First-principles data

r2SCAN+rVV10//rev-vdW-DF2 gives (CH3)3CNH2 on Ru(0001) precovered with C6H10 (2,3-dimethylbutadiene) at 1.3 per nm² (1.59 nm² cell, dmbd: 2,3-dimethylbutadiene) (remark: the same calculation in rev-vdW-DF2 missed its lab check on clean surfaces; the clean surface's cell may differ in width) an adsorption energy penalty vs. the clean surface (positive = weaker binding) of 0.26 eV.